Computed values

B2 AlIr
functional: DFT-PBEsol
mean Fermi velocity: 4.586 10⁵ m/s
shear modulus (Hill average): 98.75 GPa
Young's modulus (Hill average): 261.5 GPa
elastic constant C11: 327.3 GPa
elastic constant C12: 208.1 GPa
elastic constant C44: 138.5 GPa

ordered Ba0.5Sr0.5NbO3 in Fm-3m, no. 225
functional: DFT-PBE
density: 6.128 g/cm³
mean distance to the nearest neighbour: 2.217 Å
lattice constant a: 8.189 Å
mean distance from the Nb site to its 6 nearest neighbours: 2.047 Å

Sn4S3Se in C2/m
functional: SevenNet-l3i5 (machine-learned potential)
volume: 25.6 Å³ per atom

ordered SrHf0.5Ti0.5O3 in P4/mmm, no. 123
functional: DFT-PBEsol
lattice constant a: 5.640 Å
lattice constant c: 4.019 Å
density: 6.464 g/cm³
mean distance to the nearest neighbour: 2.137 Å
shortest distance from Hf to its first shell of neighbours: 2.009 Å
longest distance from Hf to its first shell of neighbours: 2.047 Å

Zn2Hg3SeTe4 in Imm2
functional: DFT-r2SCAN
formation energy: -0.34 eV per atom

Mo2ReS3Se3, 2D sheet, -1.5% in-plane biaxial strain
functional: r2SCAN+rVV10
remark: doubtful: the average over energy may be far from the value at the Fermi level itself, and can even change the other way
density of states within about 0.2 eV of the Fermi level: 0.665 states/eV per atom

LiRh2As in Fm-3m, no. 225, at a pressure of 3 GPa
functional: DFT-PBEsol
lattice constant a: 5.828 Å
density: 9.654 g/cm³
mean distance to the nearest neighbour: 2.523 Å
shortest distance from As to its first shell of neighbours: 2.523 Å
longest distance from As to its first shell of neighbours: 2.523 Å
change in volume: -1.516 %

ordered Cd0.5Zn0.5S0.75Se0.25 in P3m1, no. 156
functional: DFT-PBEsol
hole mass (harmonic mean over directions): 0.304 m_e
shear modulus (Hill average): 22.06 GPa
Young's modulus (Hill average): 59.46 GPa
elastic constant C11: 93.75 GPa
elastic constant C12: 50.87 GPa

ordered IrGe0.5Si0.5 in P21, no. 4, -1.5% equibiaxial strain in (001)
functional: PET-MAD-S 1.6 (machine-learned potential)
energy relative to the unstrained cell: 4.706 meV/atom
mean in-plane stress, positive in tension: -3.651 GPa

In3AsSb2 in Imm2, no. 44, +2.25% equibiaxial strain in (001)
functional: DFT-PBE
volume: 35.2 Å³ per atom

TiNb3Co4 in P4/mmm, no. 123, +2% equibiaxial strain in (001)
functional: DFT-PBEsol
density of states within about 0.2 eV of the Fermi level: 1.311 states/eV per atom
spin polarisation near the Fermi level: -0.62 %
largest spin moment on one atom: 1.083 μB

ordered In0.5Ga0.5O, 2D sheet
functional: DFT-PBE
mean in-plane Young's modulus of the sheet: 90.32 N/m

Y2NF2Br in P-6m2, no. 187, at a pressure of 4.5 GPa
functional: DFT (LDA)
volume: 16.1 Å³ per atom

ordered Mg0.75Zn0.25O in Pm-3m, no. 221, +1.6% equibiaxial strain in (001)
functional: DFT-PBE
static dielectric constant: 15.7

Mn3PtAu2Sb3 in P3m1, no. 156
functional: DFT-PBEsol
volume: 20.7 Å³ per atom

Hf3NbFe8 in P3m1, +1.6% uniaxial strain along [0001]
functional: DFT-PBE
density of states within about 0.4 eV of the Fermi level: 1.023 states/eV per atom
spin polarisation near the Fermi level: -7.67 %
largest spin moment on one atom: 1.794 μB
energy relative to the unstrained cell: 2.546 meV/atom
uniaxial stress, positive in tension: 3.706 GPa